H migration along the Si⁰-Si³⁺-O path at the Si(110)/SiO2 interface (model H, entry 52, Si-Si bond length 2.31 Å, Si-O-Si angle 146°) in the +1 charge state under +1.0% strain was studied in r2SCAN (CP2K, relaxed), where its formation energy (references: atom in bulk crystalline Si, host with the same charge) equals -1.36 eV and its final-state energy relative to the initial state of the hop equals 0.356 eV.
the second variant of the Σ17(410) grain boundary in iridium with chlorine atoms occupying interstice 1 and replacing the host atom at the spacious site was studied in PET-MAD (a learned potential), where its segregation energy normalized by the number of defects equals -3.08 eV and its excess free volume equals 1.63 Å.
a Σ = 13 (320) molybdenum grain boundary with O in place of the tightly packed Mo atom and S in place of the loosely packed one was studied in r2SCAN (our DFT code, on a learned potential's structure), where its specific resistance equals 1.120 fΩ m².
Within HSE06 (VASP, on a learned potential's structure), Be hopping along O-Si⁴⁺-O in amorphous SiO2, model E (around 50: Si-O-Si 125° and 131°) is found to have an energy of formation relative to the atom in the silicon crystal of -0.115 eV and a migration barrier of 2.32 eV.